Calculated properties

double perovskite Ca2InSbO6 was studied in r²SCAN, where its In 5s orbital occupancy per atom equals 0.6, its VBM-referenced center of mass of the occupied In 5s partial DOS equals -5.17 eV, its In 5p orbital occupancy per atom equals 0.7, its VBM-referenced center of mass of the occupied In 5p partial DOS equals -2.97 eV, its Sb 5s orbital occupancy per atom equals 0.7 and its VBM-referenced center of mass of the occupied Sb 5s partial DOS equals -7.28 eV.

B1 Ca1 Co2 Si1 (I4mm) was studied in r²SCAN, where its Co 3d orbital occupancy per atom equals 8.0, its barycentre of the filled part of the Co 3d band referenced to the Fermi energy equals -2.10 eV, its Si 3p orbital occupancy per atom equals 3.1, its barycentre of the filled part of the Si 3p band referenced to the Fermi energy equals -3.32 eV, its B 2p orbital occupancy per atom equals 2.7 and its barycentre of the filled part of the B 2p band referenced to the Fermi energy equals -3.21 eV.

Within r²SCAN, KSb4O6I (P6/mmm) is found to have an O 2p orbital occupancy per atom of 5.0, a VBM-referenced center of mass of the occupied O 2p partial DOS of -3.41 eV, an I 5p orbital occupancy per atom of 5.6 and a VBM-referenced center of mass of the occupied I 5p partial DOS of -1.31 eV.

MgSnGeBr6 (P42nm) was studied in r2SCAN+rVV10, where its Br 4p orbital occupancy per atom equals 5.5 and its VBM-referenced center of mass of the occupied Br 4p partial DOS equals -2.61 eV.

LiTaTe3O12 (P1) was studied in r²SCAN, where its O 2p orbital occupancy per atom equals 5.0 and its VBM-referenced center of mass of the occupied O 2p partial DOS equals -2.26 eV.

Within r2SCAN+U, Na4Cu(P3O9)2·4H2O (P-1) is found to have an O 2p orbital occupancy per atom of 5.0 and a VBM-referenced center of mass of the occupied O 2p partial DOS of -3.05 eV.

Hf4ZnGa3 (Pmm2) was studied in r²SCAN, where its Ga 4p orbital occupancy per atom equals 2.6 and its barycentre of the filled part of the Ga 4p band referenced to the Fermi energy equals -2.68 eV.

Au2 Ba1 Ca1 (P4/mmm) was studied in r²SCAN, where its Ba 5p orbital occupancy per atom equals 6.0, its barycentre of the filled part of the Ba 5p band referenced to the Fermi energy equals -14.33 eV, its Au 5d orbital occupancy per atom equals 9.8 and its barycentre of the filled part of the Au 5d band referenced to the Fermi energy equals -4.69 eV.

Ba3 O9 Sc2 Ta1 (P-3m1) was studied in r²SCAN, where its Ba 5p orbital occupancy per atom equals 5.9, its barycentre of the filled part of the Ba 5p band referenced to the Fermi energy equals -10.42 eV, its Sc 3d orbital occupancy per atom equals 1.2, its barycentre of the filled part of the Sc 3d band referenced to the Fermi energy equals -2.25 eV, its Ta 5d orbital occupancy per atom equals 2.4 and its barycentre of the filled part of the Ta 5d band referenced to the Fermi energy equals -3.34 eV.

Within r²SCAN, Ca4 O20 Si4 Sn1 Ti3 (P-1) is found to have a Si 3p orbital occupancy per atom of 0.9, a VBM-referenced center of mass of the occupied Si 3p partial DOS of -3.94 eV, an O 2p orbital occupancy per atom of 5.1 and a VBM-referenced center of mass of the occupied O 2p partial DOS of -2.21 eV.

Within r²SCAN, Al4 Ni2 Sc5 (Pbam) is found to have a Sc 3d orbital occupancy per atom of 1.9, a barycentre of the filled part of the Sc 3d band referenced to the Fermi energy of -1.86 eV, a Ni 3d orbital occupancy per atom of 8.9, a barycentre of the filled part of the Ni 3d band referenced to the Fermi energy of -2.25 eV, an Al 3p orbital occupancy per atom of 2.5 and a barycentre of the filled part of the Al 3p band referenced to the Fermi energy of -2.44 eV.

Pd3 Si3 Zr1 (Cmcm) was studied in r²SCAN, where its Zr 4d orbital occupancy per atom equals 3.2, its barycentre of the filled part of the Zr 4d band referenced to the Fermi energy equals -2.57 eV, its Pd 4d orbital occupancy per atom equals 9.3, its barycentre of the filled part of the Pd 4d band referenced to the Fermi energy equals -4.21 eV, its Si 3p orbital occupancy per atom equals 2.8 and its barycentre of the filled part of the Si 3p band referenced to the Fermi energy equals -4.31 eV.